First-principles data

Task: estimate the DFT-PBEsol result for monoclinic Ta2PtPd4 (C2/m).
Answer: electronic DOS in a window of about ±0.2 eV centered on the Fermi energy 0.528 states/eV per atom

Task: estimate the r2SCAN+SOC result for the (110) surface of cubic TiRuRhIn (F-43m) (6.6 Å thin film).
Answer: electronic DOS in a window of about ±0.2 eV centered on the Fermi energy 0.658 states/eV per atom

Q: What does DFT-r2SCAN give for the (110) surface of tetragonal TiCoAgAl (P4mm) (12.1 Å thin film)?
A: The electronic DOS in a window of about ±0.2 eV centered on the Fermi energy is 0.695 states/eV per atom.

Task: estimate the SG4 result for tetragonal ordered W0.1Mo0.9 (P4/mmm) (remark: doubtful).
Answer: electronic DOS in a window of about ±0.2 eV centered on the Fermi energy 0.621 states/eV per atom

Task: estimate the TM result for the (10-10) surface of SrNiSi2 (R-3m) (5.6 Å film) (remark: doubtful).
Answer: electronic DOS in a window of about ±0.2 eV centered on the Fermi energy 0.421 states/eV per atom

Q: What does HISS give for the (0001) surface of rhombohedral Zr3NO (R-3) (20.8 Å thin film)?
A: The electronic DOS in a window of about ±0.2 eV centered on the Fermi energy is 0.361 states/eV per atom.

Q: What does DFT-r2SCAN give for a film with its surfaces parallel to the (101) planes of Sr2Ag2In (roughly 9 angstroms thick, using the ordered phase's crystallographic axes)?
A: The electronic DOS in a window of about ±0.2 eV centered on the Fermi energy is 0.630 states/eV per atom.

Task: estimate the r2SCAN+rVV10 result for the (10-10) surface of hexagonal Sc3CoIn (P63/mmc) (17.7 Å thin film).
Answer: electronic DOS in a window of about ±0.2 eV centered on the Fermi energy 0.758 states/eV per atom

Q: What does DFT-PBEsol give for the (11-20) surface of rhombohedral Y4C2Te (R-3m) (5.5 Å thin film)?
A: The electronic DOS in a window of about ±0.2 eV centered on the Fermi energy is 0.834 states/eV per atom.

Task: estimate the DFT (LDA) result for the (101) surface of tetragonal CuAl2Se4 (I-42m) (19.1 Å thin film).
Answer: electronic DOS in a window of about ±0.2 eV centered on the Fermi energy 0.674 states/eV per atom

Q: What does HSE12s give for tetragonal La4YSe5 (I4/m)?
A: The electronic DOS in a window of about ±0.2 eV centered on the Fermi energy is 0.448 states/eV per atom.

Task: estimate the HSE12 result for the (11-20) surface of hexagonal RuO3 (ruthenium trioxide) (P6322) (11.8 Å thin film).
Answer: electronic DOS in a window of about ±0.2 eV centered on the Fermi energy 0.197 states/eV per atom

Task: estimate the DFT-r2SCAN result for trigonal Ru2Co (P-3m1).
Answer: electronic DOS in a window of about ±0.2 eV centered on the Fermi energy 1.192 states/eV per atom, mean magnitude of the group velocity on the Fermi surface 4.298 10⁵ m/s, DOS spin polarization near E_F -23.31 % and largest on-site spin moment 1.975 μB

Q: What does DFT (LDA) give for a nanosheet of monoclinic ordered HfSe0.5Te1.5 (Pm) (3-layer slab)?
A: The electronic DOS in a window of about ±0.2 eV centered on the Fermi energy is 0.197 states/eV per atom.

Q: What does DFT-PBEsol give for the (001) surface of tetragonal ErAgTe2 (P-421m) (9.4 Å thin film) (remark: doubtful)?
A: The electronic DOS in a window of about ±0.2 eV centered on the Fermi energy is 1.655 states/eV per atom.

Task: estimate the DFT-PBEsol result for orthorhombic Ba2AuCu (Amm2).
Answer: electronic DOS in a window of about ±0.2 eV centered on the Fermi energy 0.724 states/eV per atom and mean magnitude of the group velocity on the Fermi surface 4.234 10⁵ m/s

Task: estimate the HSEsol result for the (001) surface of orthorhombic CaAuAl2 (Cmcm) (7.0 Å thin film) (remark: doubtful).
Answer: electronic DOS in a window of about ±0.2 eV centered on the Fermi energy 0.456 states/eV per atom

Task: estimate the DFT-PBEsol result for tetragonal SrMgZn (P4/nmm).
Answer: electronic DOS in a window of about ±0.2 eV centered on the Fermi energy 0.683 states/eV per atom, shear modulus (VRH average) 16.00 GPa, isotropic Young's modulus in the Voigt–Reuss–Hill (VRH) scheme 40.91 GPa, elastic stiffness coefficient c11 46.55 GPa, elastic stiffness coefficient c12 22.76 GPa and elastic stiffness coefficient c13 24.45 GPa

Q: What does DFT-HSE06 give for the (10-10) surface of trigonal Ni2AuCuSn4 (P-3m1) (3.5 Å thin film)?
A: The electronic DOS in a window of about ±0.2 eV centered on the Fermi energy is 0.458 states/eV per atom.

Task: estimate the DFT-HSE06 result for tetragonal Co2ZnAl3 (P4/mmm).
Answer: electronic DOS in a window of about ±0.2 eV centered on the Fermi energy 0.222 states/eV per atom, DOS spin polarization near E_F -2.50 % and largest on-site spin moment 1.036 μB

Q: What does r2SCAN+SOC give for the (10-10) surface of trigonal Mg3RhPt2 (P-3m1) (7.6 Å thin film)?
A: The electronic DOS in a window of about ±0.2 eV centered on the Fermi energy is 0.444 states/eV per atom.

Q: What does r2SCAN+SOC give for rhombohedral RhPt2Al4 (R-3m)?
A: The electronic DOS in a window of about ±0.2 eV centered on the Fermi energy is 0.132 states/eV per atom.

Q: What does optB88-vdW give for the (11-20) surface of trigonal BaIrPtO6 (P312) (7.9 Å thin film)?
A: The electronic DOS in a window of about ±0.2 eV centered on the Fermi energy is 0.570 states/eV per atom, the DOS spin polarization near E_F is 17.31 % and the largest on-site spin moment is 0.539 μB.

Task: estimate the optB88-vdW result for the (100) surface of tetragonal SrIrCoSi2 (I-4m2) (6.0 Å thin film).
Answer: electronic DOS in a window of about ±0.2 eV centered on the Fermi energy 0.563 states/eV per atom